Calculated properties

At the hybrid DFT (HSE06) level, a substitutional S impurity complexed with a substitutional Au impurity in Si-I (charge 0, spin 1/2, about Cs symmetry, nucleus: Si with 4 Si at 2.35 to 2.36 Å, 5.86 Å from the atom with the most spin, mean of 2 alike) shows an integrated spin magnetization in the atom's Voronoi volume of 0.014 electrons, a local s-channel spin population (PAW-sphere projection) of 0.001 electrons and a PAW-sphere p spin population of the atom of 0.005 electrons.

According to DD-PBE0 on HSE06 geometries, Ge replacing Si complexed with F replacing C in 4H-CSi in P6<sub>3</sub>mc (4H polytype, charge 0, spin 1/2, on the hexagonal site of Si and the quasi-cubic site of C, about C1 symmetry, nucleus: Si with 4 C at 1.89 to 1.90 Å, 2.66 Å from the atom with the most spin) has an integrated spin magnetization in the atom's Voronoi volume of 0.066 electrons.

According to hybrid DFT (HSE06), Pd on Ga's site in zinc-blende GaP in F-43m (charge 0, spin 3/2, about Td symmetry, nucleus: Ga with 4 P at 2.36 Å, 6.67 Å from the atom with the most spin, mean of 12 alike) (remark: the ground state is unsure) has an integrated spin magnetization in the atom's Voronoi volume of -0.001 electrons and a PAW-sphere p spin population of the atom of -0.001 electrons.

At the PBEsol on HSE06 geometries level, Os replacing Si in beta-N<sub>4</sub>Si<sub>3</sub> (charge +2, spin 1, about Cs symmetry, nucleus: Os with 4 N at 1.81 to 1.89 Å, part of the defect and with the most spin) (remark: the ground state is unsure) shows an integrated spin magnetization in the atom's Voronoi volume of 0.920 electrons.

At the hybrid DFT (HSE06) level, Zr replacing Hf complexed with In replacing Hf in monoclinic HfO<sub>2</sub> in P2<sub>1</sub>/c (charge 0, spin 1/2, about C1 symmetry, nucleus: Hf with 7 O at 2.05 to 2.24 Å, 2.11 Å from the atom with the most spin) shows an integrated spin magnetization in the atom's Voronoi volume of -0.007 electrons, a PAW-sphere p spin population of the atom of -0.001 electrons and a d-orbital spin population in the atom's PAW sphere of -0.008 electrons.

According to hybrid DFT (HSE06), P replacing N complexed with Mn replacing Ga in hexagonal GaN (charge +2, spin 1, about C3v symmetry, nucleus: P with 1 Mn at 2.16 Å and 3 Ga at 2.27 Å, part of the defect, 2.16 Å from the atom with the most spin) has an integrated spin magnetization in the atom's Voronoi volume of -0.128 electrons, a local s-channel spin population (PAW-sphere projection) of -0.006 electrons, a PAW-sphere p spin population of the atom of -0.094 electrons and a d-orbital spin population in the atom's PAW sphere of 0.008 electrons.

According to r²SCAN on HSE06 geometries, Ru on Ti's site in rutile TiO2 in P42/mnm (charge 0, spin 1, about D2h symmetry, nucleus: Ru with 6 O at 1.94 to 2.00 Å, part of the defect and with the most spin) has an integrated spin magnetization in the atom's Voronoi volume of 1.429 electrons.

At the PBEsol on HSE06 geometries level, Al on Sn's site next to Nb on Sn's site in rutile SnO2 in P42/mnm (charge +1, spin 1/2, about Cs symmetry, nucleus: Sn with 6 O at 2.01 to 2.22 Å, 2.22 Å from the atom with the most spin) shows an integrated spin magnetization in the atom's Voronoi volume of -0.005 electrons.

According to DD-PBE0 on HSE06 geometries, an As vacancy complexed with Be replacing Ga in ZB AsGa (charge +1, spin 1/2, about Cs symmetry, nucleus: Ga with 3 As at 2.45 to 2.46 Å, with the most spin) (remark: this charge is never the stable one) has an integrated spin magnetization in the atom's Voronoi volume of 0.373 electrons.

According to PBEsol on HSE06 geometries, La replacing Al complexed with F replacing O in alpha-Al<sub>2</sub>O<sub>3</sub> in R-3c (charge 0, spin 1/2, about C1 symmetry, nucleus: F with 1 Al at 1.75 Å and 1 La at 2.22 Å, part of the defect, 2.72 Å from the atom with the most spin) (remark: this charge is never the stable one) has an integrated spin magnetization in the atom's Voronoi volume of 0.118 electrons.

At the DD-PBE0 on HSE06 geometries level, Cu replacing La in hexagonal La<sub>2</sub>O<sub>3</sub> in P-3m1 (charge +1, spin 1/2, about C1 symmetry, nucleus: La with 7 O at 2.33 to 2.81 Å, 2.81 Å from the atom with the most spin) (remark: a lower, rearranged state exists) shows an integrated spin magnetization in the atom's Voronoi volume of -0.004 electrons.

At the r²SCAN on HSE06 geometries level, F replacing O complexed with Ag replacing Zn in B4 OZn (charge +1, spin 1/2, about Cs symmetry, nucleus: Ag with 3 O at 2.05 to 2.14 Å, part of the defect and with the most spin) shows an integrated spin magnetization in the atom's Voronoi volume of 0.363 electrons.

At the r²SCAN on HSE06 geometries level, H in an interstitial position complexed with W replacing Hf in hafnium zirconium oxide HfZrO<sub>4</sub> in Pc (polar orthorhombic phase, Hf and Zr in alternate (001) planes, charge 0, spin 1/2, about C1 symmetry, nucleus: O with 1 W at 2.12 Å, 2 Zr at 2.16 to 2.30 Å and 1 Hf at 2.26 Å, 2.12 Å from the atom with the most spin) shows an integrated spin magnetization in the atom's Voronoi volume of 0.036 electrons.

At the r²SCAN on HSE06 geometries level, Pd replacing Al in w-AlN (charge +2, spin 1/2, about Cs symmetry, nucleus: Pd with 4 N at 1.96 to 2.00 Å, part of the defect and with the most spin) shows an integrated spin magnetization in the atom's Voronoi volume of 0.354 electrons.

According to DD-PBE0 on HSE06 geometries, P on the In site in ZB InP (charge +1, spin 1/2, about C3v symmetry, nucleus: In with 4 P at 2.56 Å, 6.46 Å from the atom with the most spin, mean of 3 alike) (remark: its structure isn't quite that of the measured centre) has an integrated spin magnetization in the atom's Voronoi volume of 0.006 electrons.

At the r²SCAN on HSE06 geometries level, Zn replacing In complexed with Ge replacing In in c-In<sub>2</sub>O<sub>3</sub> (charge +1, spin 1/2, on the In site with 6 O at a mean 2.18 Å and the In site with 6 O at a mean 2.19 Å, about C1 symmetry, nucleus: Ge with 6 O at 1.89 to 1.98 Å, part of the defect, 5.23 Å from the atom with the most spin) (remark: a lower, rearranged state exists) shows an integrated spin magnetization in the atom's Voronoi volume of 0.000 electrons.

According to r²SCAN on HSE06 geometries, a substitutional B impurity complexed with a substitutional B impurity in diamond (C) (charge -1, spin 1/2, about D3d symmetry, nucleus: C with 4 C at 1.54 to 1.55 Å, 2.85 Å from the atom with the most spin, mean of 6 alike) has an integrated spin magnetization in the atom's Voronoi volume of -0.001 electrons.

At the DD-PBE0 on HSE06 geometries level, Li replacing Zn complexed with Ga on the Zn site in monoclinic indium gallium zinc oxide InGaZnO<sub>4</sub> in P2/m (Ga and Zn ordered in rows, charge +1, spin 1/2, about C1 symmetry, nucleus: Ga with 5 O at 1.87 to 2.12 Å, 1.92 Å from the atom with the most spin) shows an integrated spin magnetization in the atom's Voronoi volume of -0.011 electrons.

According to DD-PBE0 on HSE06 geometries, S replacing O complexed with Hf replacing Si in alpha-quartz O<sub>2</sub>Si in P3<sub>2</sub>21 (charge +1, spin 1/2, about C1 symmetry, nucleus: Hf with 5 O at 1.89 to 2.54 Å and 1 S at 2.74 Å, part of the defect, 2.74 Å from the atom with the most spin) has an integrated spin magnetization in the atom's Voronoi volume of -0.011 electrons.

According to r²SCAN on HSE06 geometries, S on Ge's site next to Si on Ge's site in diamond-cubic Ge in Fd-3m (at the measured lattice, charge +1, spin 1/2, about Cs symmetry, nucleus: Ge with 3 Ge at 2.42 Å, with the most spin) has an integrated spin magnetization in the atom's Voronoi volume of 0.472 electrons.